Simulation summary

At the LAK on r2SCAN geometries level, a Zn atom (bonded to 4 O; 2.78 Å from the defect) at interstitial H (charge -1; as a hydroxyl; nearest metals Ga at 2.4 Å, Zn at 2.6 Å, Zn at 2.7 Å, Zn at 2.8 Å and Zn at 2.8 Å) in amorphous Ga-Zn oxide (Ga:Zn = 1:5) (remark: such values missed their lab check; a learned potential made the glass; metals trap two of the electrons, and in HSE06 such forms are almost never as stable as charge +1; includes a lasting rearrangement of the glass) shows a ⁶⁷Zn quadrupole coupling constant (C_Q) of 28.0 MHz. At the r²SCAN level, a Zn atom (bonded to 4 O at 1.92 to 2.07 Å) (the higher in coupling of 2 such) in amorphous In-Zn mixed oxide with a molar In-to-Zn ratio of 1:2 (defect-free, quenched sample 4) (remark: such values missed their lab check; a learned potential made the glass; the sign means little, as η is near 1) shows a ⁶⁷Zn quadrupole coupling constant (C_Q) of 22.0 MHz and an EFG asymmetry parameter η of 0.94. At the HSE06 on r2SCAN geometries level, a Zn atom (bonded to 4 O; 2.47 Å from the defect) at an O vacancy (charge 0; the missing O was bonded to 1 Ga and 3 Zn; nearest metals Ga at 1.4 Å, Zn at 2.0 Å, Zn at 2.4 Å, Zn at 2.5 Å and Ga at 3.4 Å) in amorphous Ga-Zn mixed oxide with a molar Ga-to-Zn ratio of 1:2 (remark: such values missed their lab check; a learned potential made the glass; includes a lasting rearrangement of the glass) shows a ⁶⁷Zn quadrupole coupling constant (C_Q) of 28.8 MHz. At the r²SCAN level, a Zn atom (bonded to 4 O at 1.94 to 2.14 Å) (the lower in coupling of 2 such) in amorphous Ga-Zn oxide (Ga:Zn = 1:1) (defect-free, quenched sample 4) (remark: such values missed their lab check; a learned potential made the glass) shows a ⁶⁷Zn quadrupole coupling constant (C_Q) of 17.9 MHz and an EFG asymmetry parameter η of 0.75. According to HSE06 on r2SCAN geometries, a Zn atom (bonded to 4 O at 1.95 to 2.04 Å) in amorphous In-Zn mixed oxide with a molar In-to-Zn ratio of 1:3 (defect-free, quenched sample 7) (remark: such values missed their lab check; a learned potential made the glass) has a ⁶⁷Zn quadrupole coupling constant (C_Q) of 18.0 MHz. At the HSE06 on r2SCAN geometries level, a Zn atom (bonded to 4 O at 1.95 to 2.01 Å) in In-Ga-Zn oxide (amorphous, 1:3:6 metal atomic ratio) (defect-free, quenched sample 6) (remark: such values missed their lab check; a learned potential made the glass) shows a ⁶⁷Zn quadrupole coupling constant (C_Q) of -10.6 MHz. According to HSE06 on r2SCAN geometries, a Zn atom (bonded to 4 O; 3.07 Å from the defect) at an O vacancy with one H 3.1 Å away (charge -1; as H on metal; the missing O was bonded to 2 Ga and 1 Zn; the metals nearest to the vacant site are In at 1.8 Å, Zn at 2.1 Å, Ga at 2.7 Å, In at 3.0 Å and Ga at 3.1 Å) in In-Ga-Zn oxide (amorphous, 1:1:2 metal atomic ratio) (remark: such values missed their lab check; a learned potential made the glass; it may ionize in a larger cell; metals trap two of the electrons, and in HSE06 such forms are almost never as stable as charge +1) has a ⁶⁷Zn quadrupole coupling constant (C_Q) of -19.4 MHz. At the LAK on r2SCAN geometries level, a Zn atom (bonded to 5 O; 2.77 Å from the defect) at an O vacancy (charge +2; the missing O was bonded to 2 Ga and 2 Zn; nearest metals Ga at 2.2 Å, Ga at 2.4 Å, Zn at 2.5 Å, Zn at 2.8 Å and Ga at 3.4 Å) in amorphous Ga-Zn mixed oxide with a molar Ga-to-Zn ratio of 5:1 (remark: such values missed their lab check; a learned potential made the glass) shows a ⁶⁷Zn quadrupole coupling constant (C_Q) of -10.0 MHz. At the r²SCAN level, a Zn atom (bonded to 4 O at 1.94 to 2.05 Å) (the higher in coupling of 2 such) in In-Ga-Zn oxide (amorphous, 2:1:2 metal atomic ratio) (defect-free, quenched sample 5) (remark: such values missed their lab check; a learned potential made the glass) shows a ⁶⁷Zn quadrupole coupling constant (C_Q) of 24.9 MHz and an EFG asymmetry parameter η of 0.20. According to r²SCAN, a Zn atom (bonded to 4 O; 3.59 Å from the defect) at interstitial H (charge -1; as H on metal; nearest metals Ga at 1.6 Å, In at 1.9 Å, Zn at 2.7 Å, Zn at 3.0 Å and Ga at 3.2 Å) in In-Ga-Zn oxide (amorphous, 2:1:3 metal atomic ratio) (remark: such values missed their lab check; a learned potential made the glass; usually not the lowest form at this charge) has a ⁶⁷Zn quadrupole coupling constant (C_Q) of 16.6 MHz and an EFG asymmetry parameter η of 0.82. According to HSE06 on r2SCAN geometries, a Zn atom (bonded to 4 O; 3.45 Å from the defect) at an O vacancy holding two H (charge 0; as two H on metals; the missing O was bonded to 1 In, 1 Ga and 1 Zn; nearest metals Ga at 1.7 Å, Zn at 2.0 Å, In at 2.6 Å, Zn at 3.0 Å and In at 3.6 Å) in InGaZnO4 (amorphous, low density, 5.24 g/cm³) (remark: such values missed their lab check; a learned potential made the glass; includes a lasting rearrangement of the glass) has a ⁶⁷Zn quadrupole coupling constant (C_Q) of 29.5 MHz. At the HSE06 on r2SCAN geometries level, a Zn atom (bonded to 4 O; 3.76 Å from the defect) at an O vacancy (charge 0; the missing O was bonded to 1 In and 3 Zn; nearest metals In at 2.1 Å, Zn at 2.2 Å, Zn at 2.5 Å, Zn at 2.7 Å and Zn at 3.1 Å) in amorphous In-Zn mixed oxide with a molar In-to-Zn ratio of 1:5 (remark: such values missed their lab check; a learned potential made the glass; it may ionize in a larger cell) shows a ⁶⁷Zn quadrupole coupling constant (C_Q) of -18.9 MHz. According to r²SCAN, a Zn atom (bonded to 4 O; 3.50 Å from the defect) at an O vacancy holding one H (charge -1; as H on metal; the missing O was bonded to 1 In and 2 Ga; nearest metals In at 1.8 Å, Ga at 1.8 Å, Ga at 2.4 Å, Ga at 3.2 Å and Ga at 3.3 Å) in In-Ga-Zn oxide (amorphous, 1:4:1 metal atomic ratio) (remark: such values missed their lab check; a learned potential made the glass; metals trap two of the electrons, and in HSE06 such forms are almost never as stable as charge +1) has a ⁶⁷Zn quadrupole coupling constant (C_Q) of 22.2 MHz and an EFG asymmetry parameter η of 0.64. According to r²SCAN, a Zn atom (bonded to 4 O; 2.07 Å from the defect) at an O vacancy (charge 0; the missing O was bonded to 4 Zn; nearest metals Zn at 1.6 Å, Zn at 1.6 Å, Zn at 1.7 Å, Zn at 2.1 Å and Ga at 3.5 Å) in amorphous In-Ga-Zn oxide (In:Ga:Zn = 5:1:6) (remark: such values missed their lab check; a learned potential made the glass) has a ⁶⁷Zn quadrupole coupling constant (C_Q) of 31.6 MHz and an EFG asymmetry parameter η of 0.20. At the r²SCAN level, a Zn atom (bonded to 4 O at 1.94 to 2.10 Å) in In-Ga-Zn oxide (amorphous, 1:3:2 metal atomic ratio) (defect-free, quenched sample 6) (remark: such values missed their lab check; a learned potential made the glass) shows a ⁶⁷Zn quadrupole coupling constant (C_Q) of 35.6 MHz and an EFG asymmetry parameter η of 0.14. According to LAK on r2SCAN geometries, a Zn atom (bonded to 3 O; to 4 O without the defect; 1.82 Å from the defect) at an O vacancy (charge 0; the missing O was bonded to 4 Zn; nearest metals Zn at 1.6 Å, Zn at 1.7 Å, Zn at 1.8 Å, Zn at 1.8 Å and Ga at 3.5 Å) in In-Ga-Zn oxide (amorphous, 1:1:4 metal atomic ratio) (remark: such values missed their lab check; a learned potential made the glass) has a ⁶⁷Zn quadrupole coupling constant (C_Q) of 15.0 MHz. At the LAK on r2SCAN geometries level, a Zn atom (bonded to 4 O; 3.62 Å from the defect) at an O vacancy holding two H (charge +2; as one H on metal and a hydroxyl; the missing O was bonded to 3 In and 1 Zn; nearest metals Zn at 1.8 Å, In at 2.2 Å, In at 2.3 Å, In at 2.8 Å and In at 3.0 Å) in amorphous In-Zn mixed oxide with a molar In-to-Zn ratio of 1:1 (remark: such values missed their lab check; a learned potential made the glass) shows a ⁶⁷Zn quadrupole coupling constant (C_Q) of 39.1 MHz.